Formula  Space group  System  Functional  Remark  Result
Cs2I2KNaO  Immm, no. 71  -  r2SCAN+D3(BJ)  -  ω_max(Γ) of the simulation cell 275.0 cm⁻¹
CSiY3  Pm-3m, no. 221  at the lattice parameters of Sc3SiC  r2SCAN  without LO-TO splitting  maximum zone-center phonon frequency (no LO-TO splitting) 604 cm⁻¹
intermetallic ZrTiNi6  Cmmm, no. 65  -  EAM (force field)  -  average volume per atom 12.5 Å³/atom
SrGeSe2  Cm  -  LAK  -  electron band mass 0.56 m₀